Within r2SCAN, the (110) surface of Ag2CdSiO4 (space group I-4) (ending in half a plane of AgCd over O, from the bulk band edges) is found to have an E_vac − E_CBM of 4.6 eV. A (100) slab of lanthanum chromium nitride La2CrN4 (space group Pnma) (La termination above 2 N, N, Cr and LaN, from the bulk band edges) was studied in r2SCAN, where its E_vac − E_CBM equals 2.5 eV. Within HSE06, a (01-1) slab of CdC12N2H10Br2 (space group P-1) (H termination above Br, from the bulk band edges) is found to have an E_vac − E_CBM of 3.1 eV. The (010) surface of BaAu2SnS4 (space group C2221) (ending in Ba over 2 S, from the bulk band edges) was studied in HSE06, where its E_vac − E_CBM equals 3.0 eV. Within HSE06, a (001) slab of sodium neodymium iridium oxide NaNd2IrO6 (space group P21/c) (0.5 O (out of 2 O) termination above NdO, NdO, 2 O, NaIr, 2 O, NdO, NdO, 2 O and NaIr, from the bulk band edges) (remark: 4f levels left out) is found to have an E_vac − E_CBM of 4.1 eV. A (110) slab of GeO8Y4 (space group Pnma) (YO termination above O, from the bulk band edges) was studied in HSE06, where its E_vac − E_CBM equals 0.2 eV. A (100) slab of AlCu2InS3Se (space group P1) (S termination above Al, from the bulk band edges) was studied in r2SCAN, where its E_vac − E_CBM equals 4.4 eV. A (10-11) slab of cesium manganese iodide CsMnI3 (space group P63/mmc) (half a plane of I termination above CsI, from the bulk band edges) was studied in HSE06, where its E_vac − E_CBM equals 2.5 eV. Within r2SCAN, a (10-11) slab of strontium zinc palladium fluoride SrZnPdF6 (space group P312) (F termination above F and Zn, from the bulk band edges) is found to have an E_vac − E_CBM of 4.6 eV. A (10-10) slab of magnesium cadmium sulfide Mg4CdS5 (space group P3m1) (Mg3Cd2S5 termination above Mg5S5, from the bulk band edges) was studied in HSE06, where its E_vac − E_CBM equals 3.4 eV. A (210) slab of cubic perovskite CdCsF3 (space group Pm-3m) (F (out of CdF2) termination above Cs (out of CsF) and CdF2, from the bulk band edges) was studied in r2SCAN, where its E_vac − E_CBM equals 3.0 eV. Within HSE06, the (001) surface of C6H8CdN10O4 (space group C2/c) (ending in H over H, C, half a plane of N, O, CNH, C, 2 N and H, from the bulk band edges) is found to have an E_vac − E_CBM of 0.6 eV. A (001) slab of B2Li2Na2O5 (space group Cmcm) (half a plane of Na termination above Li, from the bulk band edges) was studied in HSE06, where its E_vac − E_CBM equals -1.2 eV. A (100) slab of C3H6KO7P (space group P212121) (KHO (out of KHO2) termination above HO, HO (out of HC2O), half a plane of O, P, 2 C (out of HC2O), O, H, O (out of KHO2) and H2C, from the bulk band edges) was studied in HSE06, where its E_vac − E_CBM equals -0.2 eV. Within r2SCAN, a (100) slab of Ag2O7P2Zn (space group P42/mnm) (AgO2 termination above AgP2O2, from the bulk band edges) is found to have an E_vac − E_CBM of 4.5 eV. Within r2SCAN, a (103) slab of calcium manganese phosphide CaMn2P2 (space group I4/mmm) (Mn termination above P, from the bulk band edges) is found to have an E_vac − E_CBM of 3.4 eV. Within HSE06, a (1-10) slab of BrF3RbSb (space group P-1) (F termination above Sb, from the bulk band edges) is found to have an E_vac − E_CBM of 2.0 eV. Within HSE06, the (10-14) surface of GaMoF6 (space group R-3) (ending in F over F and GaMoF2, from the bulk band edges) is found to have an E_vac − E_CBM of 3.8 eV. Within HSE06, a (011) slab of monoclinic FeNbO4 (space group P2/c) (O termination above Fe, from the bulk band edges) is found to have an E_vac − E_CBM of 3.9 eV. Within HSE06, a (10-2) slab of CaGeO5Zr (space group P-1) (O termination above O and O, from the bulk band edges) is found to have an E_vac − E_CBM of 3.3 eV. The (100) surface of Y3ScO6 (space group Cmc21) (ending in Y over 2 O, from the bulk band edges) was studied in HSE06, where its E_vac − E_CBM equals -0.8 eV. A (0001) slab of CsF6Fe3O6Se2 (space group P-3m1) (half a plane of Cs termination above 3 O, from the bulk band edges) was studied in r2SCAN+U, where its E_vac − E_CBM equals 3.2 eV. A (01-12) slab of BaF6Si (space group R-3m) (half a plane of F termination above 2 F and BaSi, from the bulk band edges) was studied in r2SCAN, where its E_vac − E_CBM equals 0.3 eV. Within r2SCAN, the (010) surface of NH4LiSO4 (space group Pna21) (ending in H over H, NO and 2 H, from the bulk band edges) is found to have an E_vac − E_CBM of 0.4 eV. A (010) slab of C2H4CuN8O2 (space group P-1) (NH termination above N, from the bulk band edges) was studied in r2SCAN+rVV10, where its E_vac − E_CBM equals 5.2 eV. The (010) surface of AgSCN (space group C2/c) (ending in S over C, from the bulk band edges) was studied in HSE06, where its E_vac − E_CBM equals 3.1 eV. Within HSE06, a (010) slab of Mg2SeTe (space group Cm) (Mg2SeTe termination above Mg2SeTe, from the bulk band edges) is found to have an E_vac − E_CBM of 3.3 eV. Within r2SCAN, the (10-10) surface of NiSc7Cl12 (space group R-3) (ending in Cl over Cl, Cl, half a plane of Sc, ScCl, Cl, ScCl and NiSc, from the bulk band edges) is found to have an E_vac − E_CBM of 3.6 eV. A (01-12) slab of Ba2O6SrTe (space group R-3) (O termination above 2 Ba, from the bulk band edges) was studied in r2SCAN, where its E_vac − E_CBM equals 0.2 eV. The (21-30) surface of 2H-CuAlO2 (space group P63/mmc) (ending in CuO2 over 2 Al, from the bulk band edges) was studied in HSE06, where its E_vac − E_CBM equals 1.9 eV. A (001) slab of yttrium aluminium monoclinic (Al2O9Y4) (O termination above O and Y, from the bulk band edges) was studied in HSE06, where its E_vac − E_CBM equals 1.1 eV. Within HSE06, a (10-10) slab of stillwellite-type BGeLaO5 (space group P31) (O termination above O, LaGe and O, from the bulk band edges) is found to have an E_vac − E_CBM of 2.4 eV.